Computed values

r2SCAN meta-GGA gives the Mg-Ga compound Mg4Ga3 (No. 176) a free-carrier plasma frequency of 5.91 eV, a root-mean-square Fermi velocity of 8.69 ×10⁵ m/s, a λ × ρ0 of 13.2 ×10⁻¹⁶ Ω m², a smallest intraband plasma frequency of 5.79 eV, a largest principal plasma frequency of 6.13 eV and a resistivity–mean free path product along the best axis of 11.9 ×10⁻¹⁶ Ω m².
r2SCAN meta-GGA gives the Nd-Co-Al compound Nd2Co3Al9 (No. 63) a free-carrier plasma frequency of 2.60 eV, a root-mean-square Fermi velocity of 3.10 ×10⁵ m/s, a λ × ρ0 of 24.0 ×10⁻¹⁶ Ω m², a smallest intraband plasma frequency of 1.89 eV, a largest principal plasma frequency of 3.07 eV and a resistivity–mean free path product along the best axis of 17.6 ×10⁻¹⁶ Ω m².
r2SCAN meta-GGA predicts that the hafnium platinum phosphide Hf2PtP (No. 11) has a free-carrier plasma frequency of 3.14 eV, a root-mean-square Fermi velocity of 4.55 ×10⁵ m/s, a λ × ρ0 of 24.4 ×10⁻¹⁶ Ω m², a smallest intraband plasma frequency of 2.02 eV, a largest principal plasma frequency of 4.54 eV and a resistivity–mean free path product along the best axis of 12.5 ×10⁻¹⁶ Ω m².
r2SCAN meta-GGA predicts that the Nb-Cr-Ru compound Nb3Cr2Ru (No. 123) has a free-carrier plasma frequency of 5.09 eV, a root-mean-square Fermi velocity of 5.58 ×10⁵ m/s, a λ × ρ0 of 11.7 ×10⁻¹⁶ Ω m², a smallest intraband plasma frequency of 4.50 eV, a largest principal plasma frequency of 5.36 eV and a resistivity–mean free path product along the best axis of 10.5 ×10⁻¹⁶ Ω m².
r2SCAN+rVV10 gives Ge3AsTe4 (No. 44) a free-carrier plasma frequency of 4.68 eV, a root-mean-square Fermi velocity of 8.26 ×10⁵ m/s, a λ × ρ0 of 20.5 ×10⁻¹⁶ Ω m², a smallest intraband plasma frequency of 4.58 eV, a largest principal plasma frequency of 4.88 eV and a resistivity–mean free path product along the best axis of 19.3 ×10⁻¹⁶ Ω m².
r2SCAN meta-GGA predicts that the Ba-Mg-Pt compound BaMg3Pt2 (No. 12) has a free-carrier plasma frequency of 3.01 eV, a root-mean-square Fermi velocity of 4.96 ×10⁵ m/s, a λ × ρ0 of 29.1 ×10⁻¹⁶ Ω m², a smallest intraband plasma frequency of 2.29 eV, a largest principal plasma frequency of 3.49 eV and a resistivity–mean free path product along the best axis of 22.1 ×10⁻¹⁶ Ω m².
r2SCAN meta-GGA predicts that the Ca-Pt-In compound Ca3Pt4In7 (No. 12) has a free-carrier plasma frequency of 3.83 eV, a root-mean-square Fermi velocity of 5.64 ×10⁵ m/s, a λ × ρ0 of 20.2 ×10⁻¹⁶ Ω m², a smallest intraband plasma frequency of 3.11 eV, a largest principal plasma frequency of 4.87 eV and a resistivity–mean free path product along the best axis of 13.1 ×10⁻¹⁶ Ω m².
r2SCAN+rVV10 predicts that BiMnSe3 (P21/m) has a free-carrier plasma frequency of 1.60 eV, a root-mean-square Fermi velocity of 2.65 ×10⁵ m/s, a λ × ρ0 of 55.0 ×10⁻¹⁶ Ω m², a smallest intraband plasma frequency of 1.47 eV, a largest principal plasma frequency of 1.80 eV and a resistivity–mean free path product along the best axis of 47.0 ×10⁻¹⁶ Ω m².
r2SCAN meta-GGA predicts that the La-Ni-In compound LaNi3In6 (No. 59) has a free-carrier plasma frequency of 3.68 eV, a root-mean-square Fermi velocity of 4.95 ×10⁵ m/s, a λ × ρ0 of 18.7 ×10⁻¹⁶ Ω m², a smallest intraband plasma frequency of 2.58 eV, a largest principal plasma frequency of 4.57 eV and a resistivity–mean free path product along the best axis of 12.1 ×10⁻¹⁶ Ω m².
r2SCAN meta-GGA gives Y3Mg3CuAgAu (No. 174) a free-carrier plasma frequency of 3.88 eV, a root-mean-square Fermi velocity of 4.27 ×10⁵ m/s, a λ × ρ0 of 15.3 ×10⁻¹⁶ Ω m², a smallest intraband plasma frequency of 3.30 eV, a largest principal plasma frequency of 4.84 eV and a resistivity–mean free path product along the best axis of 9.00 ×10⁻¹⁶ Ω m².
r2SCAN meta-GGA gives LuNi2Al3 (P6/mmm) a free-carrier plasma frequency of 4.14 eV, a root-mean-square Fermi velocity of 5.19 ×10⁵ m/s, a λ × ρ0 of 16.6 ×10⁻¹⁶ Ω m², a smallest intraband plasma frequency of 3.75 eV, a largest principal plasma frequency of 4.82 eV and a resistivity–mean free path product along the best axis of 13.3 ×10⁻¹⁶ Ω m².
r2SCAN meta-GGA gives the lanthanum indium germanide La6In5Ge (No. 65) a free-carrier plasma frequency of 3.05 eV, a root-mean-square Fermi velocity of 3.76 ×10⁵ m/s, a λ × ρ0 of 22.9 ×10⁻¹⁶ Ω m², a smallest intraband plasma frequency of 2.53 eV, a largest principal plasma frequency of 3.31 eV and a resistivity–mean free path product along the best axis of 19.9 ×10⁻¹⁶ Ω m².
r2SCAN meta-GGA gives the thallium europium manganese sulfide TlEuMnS3 (No. 11) a free-carrier plasma frequency of 0.60 eV, a root-mean-square Fermi velocity of 0.86 ×10⁵ m/s, a λ × ρ0 of 159 ×10⁻¹⁶ Ω m², a smallest intraband plasma frequency of 0.19 eV, a largest principal plasma frequency of 0.96 eV and a resistivity–mean free path product along the best axis of 73.4 ×10⁻¹⁶ Ω m².
r2SCAN meta-GGA predicts that Sc5MgNi6 (Immm) has a free-carrier plasma frequency of 4.80 eV, a root-mean-square Fermi velocity of 4.67 ×10⁵ m/s, a λ × ρ0 of 10.5 ×10⁻¹⁶ Ω m², a smallest intraband plasma frequency of 4.46 eV, a largest principal plasma frequency of 5.39 eV and a resistivity–mean free path product along the best axis of 8.66 ×10⁻¹⁶ Ω m².
r2SCAN meta-GGA gives the zirconium platinum antimonide ZrPtSb (No. 62) a free-carrier plasma frequency of 3.23 eV, a root-mean-square Fermi velocity of 3.42 ×10⁵ m/s, a λ × ρ0 of 17.4 ×10⁻¹⁶ Ω m², a smallest intraband plasma frequency of 3.16 eV, a largest principal plasma frequency of 3.32 eV and a resistivity–mean free path product along the best axis of 16.3 ×10⁻¹⁶ Ω m².
r2SCAN meta-GGA predicts that the Ta-Ni compound Ta2Ni5 (No. 72) has a free-carrier plasma frequency of 2.52 eV, a root-mean-square Fermi velocity of 1.77 ×10⁵ m/s, a λ × ρ0 of 15.4 ×10⁻¹⁶ Ω m², a smallest intraband plasma frequency of 2.12 eV, a largest principal plasma frequency of 2.92 eV and a resistivity–mean free path product along the best axis of 12.9 ×10⁻¹⁶ Ω m².
r2SCAN meta-GGA predicts that the Ti-Mn-Pd compound Ti4MnPd3 (No. 123) has a free-carrier plasma frequency of 2.88 eV, a root-mean-square Fermi velocity of 2.56 ×10⁵ m/s, a λ × ρ0 of 16.9 ×10⁻¹⁶ Ω m², a smallest intraband plasma frequency of 1.48 eV, a largest principal plasma frequency of 3.36 eV and a resistivity–mean free path product along the best axis of 12.5 ×10⁻¹⁶ Ω m².
r2SCAN meta-GGA gives the Ba-Ca-La-Co compound BaCa2LaCo (No. 123) a free-carrier plasma frequency of 1.82 eV, a root-mean-square Fermi velocity of 2.94 ×10⁵ m/s, a λ × ρ0 of 45.7 ×10⁻¹⁶ Ω m², a smallest intraband plasma frequency of 1.07 eV, a largest principal plasma frequency of 2.09 eV and a resistivity–mean free path product along the best axis of 35.1 ×10⁻¹⁶ Ω m².
r2SCAN meta-GGA predicts that the Sc-Mg-Ir-Cu compound ScMgIrCu (No. 216) has a free-carrier plasma frequency of 5.58 eV, a root-mean-square Fermi velocity of 6.10 ×10⁵ m/s and a λ × ρ0 of 10.5 ×10⁻¹⁶ Ω m².
r2SCAN meta-GGA gives the gadolinium thorium boride GdThB8 (No. 65) a free-carrier plasma frequency of 3.64 eV, a root-mean-square Fermi velocity of 5.83 ×10⁵ m/s, a λ × ρ0 of 23.1 ×10⁻¹⁶ Ω m², a smallest intraband plasma frequency of 2.82 eV, a largest principal plasma frequency of 4.26 eV and a resistivity–mean free path product along the best axis of 16.9 ×10⁻¹⁶ Ω m².
r2SCAN+rVV10 predicts that the strontium copper gold antimonide Sr2CuAuSb2 (No. 187) has a free-carrier plasma frequency of 0.57 eV, a root-mean-square Fermi velocity of 4.53 ×10⁵ m/s, a λ × ρ0 of 931 ×10⁻¹⁶ Ω m², a smallest intraband plasma frequency of 0.19 eV, a largest principal plasma frequency of 0.68 eV and a resistivity–mean free path product along the best axis of 689 ×10⁻¹⁶ Ω m².
r2SCAN meta-GGA gives Ni3IrSb8 (P2/m) a free-carrier plasma frequency of 3.62 eV, a root-mean-square Fermi velocity of 5.62 ×10⁵ m/s, a λ × ρ0 of 22.9 ×10⁻¹⁶ Ω m², a smallest intraband plasma frequency of 2.81 eV, a largest principal plasma frequency of 4.43 eV and a resistivity–mean free path product along the best axis of 15.9 ×10⁻¹⁶ Ω m².
r2SCAN meta-GGA predicts that the Ca-Pd-Al compound Ca2PdAl3 (No. 194) has a free-carrier plasma frequency of 3.81 eV, a root-mean-square Fermi velocity of 5.55 ×10⁵ m/s, a λ × ρ0 of 19.7 ×10⁻¹⁶ Ω m², a smallest intraband plasma frequency of 3.33 eV, a largest principal plasma frequency of 4.02 eV and a resistivity–mean free path product along the best axis of 18.8 ×10⁻¹⁶ Ω m².
r2SCAN meta-GGA predicts that the Co-Al compound Co2Al5 (No. 194) has a free-carrier plasma frequency of 2.26 eV, a root-mean-square Fermi velocity of 4.68 ×10⁵ m/s, a λ × ρ0 of 46.2 ×10⁻¹⁶ Ω m², a smallest intraband plasma frequency of 1.77 eV, a largest principal plasma frequency of 2.47 eV and a resistivity–mean free path product along the best axis of 39.9 ×10⁻¹⁶ Ω m².